DFT results

r2SCAN+rVV10 run on bare (111)-oriented iridium surface, Cl atom (bonded to Ir of the surface; one of 4 alike) of intact adsorbed SnCl4, adsorbed at a surface density of 0.98 × 10¹⁴ per cm² (remark: partly dissociated, with a bond stretched by over 18%; at best metastable, as a reacted form is lower) finished: adsorbate–surface Cl–Ir bond length = 2.37 Å, height relative to the topmost heavy atom of the surface before adsorption = 2.4 Å